- calcium palladium silicide (Ca6Pd2Si) (P-62m): r2SCAN V_zz at the Pd nucleus -3.61 ×10²¹ V/m², η of the EFG at Pd 0.00, magnitude of e²qQ/h at the Pd site 57.6 MHz, Pd NQR frequency ν_NQR (highest line) 17.3 MHz, V_zz at the Si nucleus -2.14 ×10²¹ V/m², η of the EFG at Si 0.00
- Cs2BeI5 (Cm): r2SCAN+rVV10 plasma energy 2.26 eV, rms Fermi velocity ⟨v_F²⟩^(1/2) 11.1 ×10⁵ m/s, resistivity–mean free path product (ρλ) 107 ×10⁻¹⁶ Ω m², smallest intraband plasma frequency 0.03 eV, maximum plasma energy ħω_p 3.91 eV, ρλ product along the best axis 35.6 ×10⁻¹⁶ Ω m²
- Ni-Pt compound Ni3Pt (Pnma): r2SCAN Ni 3d PDOS per atom integrated over occupied states 8.8, barycentre of the filled part of the Ni 3d band referenced to the Fermi energy -2.21 eV, Pt 5d PDOS per atom integrated over occupied states 9.0, barycentre of the filled part of the Pt 5d band referenced to the Fermi energy -4.08 eV
- rubidium bismuth scandium sulfide (Rb3Bi2ScS6) (C2/m): r2SCAN+rVV10 shifted to the HSE06 gap n(589 nm, E ⊥ ab) 2.56, n_a(589 nm) 2.98, refractive index for 589 nm light polarised parallel to the b-axis 2.98
- MnCrVO4 (Imma): r2SCAN+U density-of-states mass of conduction electrons 3.4 m_0, effective density of states in the conduction band at 300 K 1.5e+20 cm^-3, CB1–CB2 separation within the CBM spin channel 0.19 eV, energy separation to the opposite-spin conduction band minimum 0.82 eV, effective mass of a hole (m*_h) 5.2 m_0, hole density-of-states effective mass 4.2 m_0
- O12 Te1 Tl6 (R-3): r2SCAN elastic stiffness C11 201 GPa, elastic stiffness C12 118 GPa, elastic stiffness C13 105 GPa, elastic stiffness C33 178 GPa, elastic stiffness C44 50.0 GPa, elastic stiffness C14 -10.1 GPa
- LaZnGe (P63/mmc): r2SCAN Re ε_r at 633 nm wavelength 2.0, imaginary permittivity ε″ at 633 nm 21
- rock salt ScN: r2SCAN density-of-states mass of conduction electrons 0.74 m_0, effective density of states in the conduction band at 300 K 1.6e+19 cm^-3, energy offset of the second conduction band from the first 4.65 eV, effective mass of a hole (m*_h) 0.42 m_0, hole density-of-states effective mass 0.98 m_0, N_V (300 K) 2.4e+19 cm^-3
- MnIn(BF4)2 (P-3m1): r2SCAN+U mean Bader basin volume V_Bader of Mn 12.7 Å^3, mean Bader basin volume V_Bader of In 36.6 Å^3, mean Bader basin volume V_Bader of B 1.0 Å^3, mean Bader basin volume V_Bader of F 15.5 Å^3
- Ti-V-Sn compound TiV5Sn2 (P-4m2): r2SCAN worst-axis ρ_0λ 39.2 ×10⁻¹⁶ Ω m², degree of transport spin polarisation -59 %
- BaSr2UO6 (Pc): r2SCAN density-of-states mass of conduction electrons 34 m_0, effective density of states in the conduction band at 300 K 4.9e+21 cm^-3, energy offset of the second conduction band from the first 0.00 eV, effective mass of a hole (m*_h) 4.0 m_0, hole density-of-states effective mass 6.7 m_0, N_V (300 K) 4.3e+20 cm^-3
- Mg-Fe compound MgFe5 (F-43m): r2SCAN imaginary part of the interband dielectric function at 3 eV 15, imaginary part of the interband dielectric function at 5 eV 4.9